gaseous Co(CO)(NO)(thf), name: carbonyl(nitrosyl)(tetrahydrofuran)cobalt by ωB97M-V without VV10//ωB97X-D3(BJ) (remark: not checked against measurements; spin-contaminated) → static electronic polarizability (αxx + αyy + αzz)/3 16.7 Å³
gaseous LaCl3(CO), name: carbonyltrichlorolanthanum by ωB97M-V without VV10//ωB97X-D3(BJ) (remark: not checked against measurements) → static electronic polarizability (αxx + αyy + αzz)/3 14.9 Å³
gaseous V(NtBu)H3, name: (tert-butylimido)trihydridovanadium by ωB97M-V without VV10//ωB97X-D3(BJ) (remark: not checked against measurements) → static electronic polarizability (αxx + αyy + αzz)/3 15.3 Å³
gaseous NiH(dmamp), name: (1-dimethylamino-2-methyl-2-propoxo)hydridonickel by ωB97M-V without VV10//ωB97X-D3(BJ) (remark: not checked against measurements) → static electronic polarizability (αxx + αyy + αzz)/3 17.1 Å³
gaseous Cu(Me-amd)2, name: bis(N,N'-dimethylacetamidinato)copper by ωB97M-V without VV10//ωB97X-D3(BJ) (remark: not checked against measurements) → static electronic polarizability (αxx + αyy + αzz)/3 23.9 Å³
gaseous Ga(NH2)(NHtBu)2, name: amidobis(tert-butylamido)gallium by ωB97M-V without VV10//ωB97X-D3(BJ) (remark: not checked against measurements) → static electronic polarizability (αxx + αyy + αzz)/3 22.9 Å³
gaseous Sc(SMe)3, name: tris(methanethiolato)scandium by ωB97M-V without VV10//ωB97X-D3(BJ) (remark: not checked against measurements) → static electronic polarizability (αxx + αyy + αzz)/3 20.9 Å³
gaseous S(NMe2)2, name: bis(dimethylamido)sulfur by ωB97M-V without VV10//ωB97X-D3(BJ) (remark: not checked against measurements) → static electronic polarizability (αxx + αyy + αzz)/3 13.5 Å³